DFT results

[TASK] CH3F (space group P21/c), at 4 GPa (remark: doubtful: the cells may differ in a second way, such as a distortion that only some of them made, so their differences needn't come from the stated change): harmonic mean of the directional hole effective masses = 2.247 m_e
[hybrid DFT (HSE06)] BaSrYVO₆ (space group I4̄, tetragonal), same cell size and shape as BaSrYTaO₆ (remark: doubtful): harmonic mean of the directional hole effective masses = 1.705 m_e
[MS2] ScTlSe₂O₈ (space group P3̄m1, trigonal) (remark: doubtful): harmonic mean of the directional hole effective masses = 3.269 m_e
[LAK] Sr₂AuO₂I (space group R3̄m, rhombohedral) (remark: doubtful): harmonic mean of the directional hole effective masses = 6.611 m_e
[mBJ] KNaSr₂Cl₆ (space group R3, rhombohedral) (remark: doubtful): harmonic mean of the directional hole effective masses = 8.176 m_e
[DFT (LDA)] MgIn₂CdCl₆ (space group R3, rhombohedral): harmonic mean of the directional hole effective masses = 1.364 m_e
[HSE06+D3] CH3N3O2S (space group P-1) (remark: doubtful): harmonic mean of the directional hole effective masses = 4.121 m_e
[r2SCAN-L] In₅Ga₃Se₇S (space group P3m1, trigonal): harmonic mean of the directional hole effective masses = 0.381 m_e
[DFT (PBEsol)] SrHOF (space group P6₃mc, hexagonal), [11̄00], [112̄0] shear strain component = +4.5% (remark: doubtful: two programs disagree under PBEsol): harmonic mean of the directional hole effective masses = 6.304 m_e
[r2SCAN+rVV10] R-Nb2O5 (space group C2/m), +1.5% biaxial strain in the (100) plane, other dimensions held: harmonic mean of the directional hole effective masses = 1.964 m_e, ΔE vs. the undeformed cell = 6.589 meV per atom, half-trace of the in-plane stress tensor (compression negative) = 4.748 GPa
[DFT (r2SCAN)] YLuAl₂O₆ (space group P3̄m1, trigonal): harmonic mean of the directional hole effective masses = 1.275 m_e
[DFT (PBEsol)] rock-salt BaO (space group Fm-3m): harmonic mean of the directional hole effective masses = 0.962 m_e, shear modulus (VRH average) = 38.50 GPa, Hill Young's modulus E_H = 99.20 GPa, elastic constant C11 = 138.2 GPa, elastic constant C12 = 48.14 GPa [experimental value: shear modulus 35.37 GPa (rock salt, 298 K, adiabatic, Hill average of single-crystal constants, ultrasonic pulse), C11 126.14 GPa (rock salt, 298 K), C12 48.1 GPa (single crystal, 293 K, ultrasonic)]
[SOGGA] RbKLiAs (space group P2₁/m, monoclinic) (remark: doubtful): harmonic mean of the directional hole effective masses = 3.386 m_e
[hybrid DFT (HSE06)] K₂ScInO₄ (space group P6̄m2, hexagonal), (0001) biaxial strain, ε = +2% (remark: doubtful): harmonic mean of the directional hole effective masses = 1.261 m_e
[DFT (r2SCAN)] cubic CaSiO₃ perovskite (space group Pm3̄m, cubic), -4.5% uniaxial strain parallel to [001]: harmonic mean of the directional hole effective masses = 0.895 m_e, ΔE vs. the undeformed cell = 19.70 meV per atom, tension-positive uniaxial stress = -15.90 GPa
[DFT (LDA)] BaSrScBiO6 (space group R3): harmonic mean of the directional hole effective masses = 2.674 m_e
[DFT (PBEsol)] CsGaSe₃ (space group Cc, monoclinic), [100], [010] shear strain component = +1.5%: harmonic mean of the directional hole effective masses = 1.279 m_e, ΔE vs. the undeformed cell = 0.192 meV per atom, shear stress component = 0.123 GPa
[vdW-DF-cx] NaNCO (space group R3m, rhombohedral): harmonic mean of the directional hole effective masses = 2.447 m_e
[DFT (PBEsol)] Cu₂NbVO₆ (space group R3, rhombohedral), -3% uniaxial strain parallel to [0001] (remark: doubtful): harmonic mean of the directional hole effective masses = 2.536 m_e
[DFT (PBEsol)] AgAlGeS₄ (space group I4̄, tetragonal), +2% uniaxial strain parallel to [001]: harmonic mean of the directional hole effective masses = 1.316 m_e, median optical transition energy = 5.460 eV, ΔE vs. the undeformed cell = 0.693 meV per atom, tension-positive uniaxial stress = 0.533 GPa
[GLLB-SC] CO₂-III: harmonic mean of the directional hole effective masses = 4.642 m_e
[DFT (LDA)] AlBN2 (space group Pmma): harmonic mean of the directional hole effective masses = 1.748 m_e
[DFT (PBEsol)] KIF₆ (space group R3̄m, rhombohedral) (remark: doubtful): harmonic mean of the directional hole effective masses = 4.199 m_e
[DFT (r2SCAN)] Fr₂NaLiS₂ (space group P4̄m2, tetragonal): harmonic mean of the directional hole effective masses = 1.394 m_e